Simulation summary

With r2SCAN+rVV10, we obtain for triclinic Ga<sub>2</sub>SiS<sub>5</sub> in P-1 a formation energy of -0.74 eV/atom.
Calculations on triclinic La<sub>4</sub>Zn<sub>5</sub>P in P-1 with DFT (r2SCAN) yield a formation energy of -0.65 eV/atom.
With r2SCAN+U, we obtain for cubic K<sub>5</sub>Fe<sub>7</sub>O<sub>13</sub> in F23 a formation energy of -1.69 eV/atom.
Calculations on hexagonal TiWN<sub>2</sub> in P-6m2 with DFT (r2SCAN) yield a formation energy of -1.16 eV/atom.
With DFT (r2SCAN), we obtain for tetragonal LaMg<sub>2</sub>GaO<sub>5</sub> in I4/mcm a formation energy of -2.79 eV/atom.
Calculations on YAg3PdO4 in C2/c with DFT (r2SCAN) yield a formation energy of -1.17 eV/atom.
Calculations on cubic MnAs (manganese arsenide) in P2<sub>1</sub>3 (spin-paired calculation) with DFT (r2SCAN) yield a formation energy of 0.17 eV/atom. As measured, MnAs (P63/mmc) has a formation enthalpy of -14 kcal/mol (298 K).
With DFT (r2SCAN), we obtain for MgTiNb2 in Pm a formation energy of 0.02 eV/atom.
With DFT (r2SCAN), we obtain for lacunar spinel GaNb<sub>4</sub>S<sub>8</sub> a formation energy of -1.20 eV/atom.
With DFT (r2SCAN), we obtain for trigonal MgSi<sub>5</sub> in P31m a formation energy of 0.00 eV/atom.
Calculations on ZrVTe4 in I4/mmm with r2SCAN+rVV10 yield a formation energy of -0.50 eV/atom.
With DFT (r2SCAN), we obtain for orthorhombic MnMoO<sub>4</sub> (manganese molybdate) in Pnma a formation energy of -2.13 eV/atom. In experiments on MnMoO4 (C2/m), the formation enthalpy is -1192 kJ/mol, or -2.059 eV/atom (298 K).
With r2SCAN+rVV10, we obtain for trigonal PtSeO<sub>5</sub> in P3 a formation energy of -0.56 eV/atom.
With DFT (r2SCAN), we obtain for tetragonal Mn<sub>3</sub>GaH in P4mm a formation energy of -0.17 eV/atom.
Calculations on orthorhombic CaZn<sub>2</sub>O<sub>3</sub> in Pmn2<sub>1</sub> with DFT (r2SCAN) yield a formation energy of -2.11 eV/atom.
Calculations on monoclinic Ta<sub>3</sub>Ir<sub>3</sub>Bi<sub>2</sub> in P2<sub>1</sub>/m with r2SCAN+rVV10 yield a formation energy of -0.43 eV/atom.